First-principles data

Calculations on initially bare TiN(100), after adsorbing 8.4 O per nm² (0.71 nm² cell) with r2SCAN+rVV10 (remark: a rebuilt layer, which a real surface needn't reach; from a provisional projection; the slab may be too thin) yield a mean O-Ti ICOHP for added O bonded to 2 Ti of -6.00 eV and a ⟨ICOBI⟩(O–Ti), added O, CN_Ti = 2 of 0.96.